Computed values

Within r2SCAN+D3(BJ), InAuRa2O4 (No. 123) (+1.5% biaxial strain in the (110) plane, other dimensions held) is found to have a strain energy per atom of 5.773 meV per atom and a mean in-plane stress σ_∥ (positive = tensile) of 3.146 GPa.

Within rVV10, ordered MoS0.75Se0.25Te (No. 156) (+1.6% biaxial strain in the (0001) plane, other dimensions held) is found to have a strain energy per atom of 6.381 meV per atom and a mean in-plane stress σ_∥ (positive = tensile) of 2.711 GPa.

SnWMoS6 (Cm) (-1% uniaxial strain along [010]) was studied in r2SCAN+D3(BJ), where its strain energy per atom equals 1.238 meV per atom and its applied uniaxial stress (σ > 0 for tension) equals -2.031 GPa.

Within r2SCAN+SOC, Ba2Au4ZnGaIn2 (C222) (+2% biaxial strain in the (001) plane) is found to have a strain energy per atom of 3.325 meV per atom and a mean in-plane stress σ_∥ (positive = tensile) of 1.080 GPa.

ZnCd2Se3 (P3m1) (-2% uniaxial strain along [0001]) was studied in PET-OMAD-S (machine-learned potential), where its strain energy per atom equals 2.240 meV per atom and its applied uniaxial stress (σ > 0 for tension) equals -1.354 GPa.

Within r2SCAN, TaHfScO6 (No. 102) (+4.5% uniaxial strain along [100]) is found to have a strain energy per atom of 11.07 meV per atom and an applied uniaxial stress (σ > 0 for tension) of 6.812 GPa.

Within PET-OMat-S (machine-learned potential), Zr2CoSi2 (C2/m) (-3% uniaxial strain along [100]) is found to have a strain energy per atom of 10.07 meV per atom and an applied uniaxial stress (σ > 0 for tension) of -6.866 GPa.

Within GFN1-xTB (tight binding), α-Ti (No. 194) (+1.5% biaxial strain in the (10-10) plane, other dimensions held) is found to have a strain energy per atom of 11.52 meV per atom and a mean in-plane stress σ_∥ (positive = tensile) of 4.776 GPa.

Within LDA, Ga2Te3 (I41md) (+1.5% biaxial strain in the (001) plane) is found to have a strain energy per atom of 2.767 meV per atom and a mean in-plane stress σ_∥ (positive = tensile) of 0.902 GPa.

AuKRbAs (No. 11) (-2.25% biaxial strain in the (010) plane) was studied in PBEsol, where its strain energy per atom equals 4.532 meV per atom and its mean in-plane stress σ_∥ (positive = tensile) equals -1.086 GPa.

Within r2SCAN-L, BiBaO2I (No. 107) (+4.5% shear strain between [100] and [001]) is found to have a strain energy per atom of 2.116 meV per atom and a σ_shear of 0.604 GPa.

Within PBEsol, ordered CdS0.2Se0.2Te0.6 (No. 160) (-1.6% uniaxial strain along [0001]) is found to have a strain energy per atom of 1.364 meV per atom and an applied uniaxial stress (σ > 0 for tension) of -0.876 GPa.

moissanite-6H (SiC) (+1% biaxial strain in the (10-10) plane, other dimensions held) was studied in Tersoff (force field), where its strain energy per atom equals 3.677 meV per atom and its mean in-plane stress σ_∥ (positive = tensile) equals 5.718 GPa.

Within PBEsol, wurtzite InAs (P63mc) (-1.6% uniaxial strain along [0001]) is found to have a strain energy per atom of 2.140 meV per atom and an applied uniaxial stress (σ > 0 for tension) of -1.497 GPa.

MgHg6Se5Te2 (R3m) (-0.8% biaxial strain in the (0001) plane) was studied in HSE06, where its strain energy per atom equals 1.017 meV per atom and its mean in-plane stress σ_∥ (positive = tensile) equals -0.656 GPa.

Within HSE06, GaSnCsF6 (No. 1) (-2.4% uniaxial strain along [001]) is found to have a strain energy per atom of 0.533 meV per atom and an applied uniaxial stress (σ > 0 for tension) of -0.362 GPa.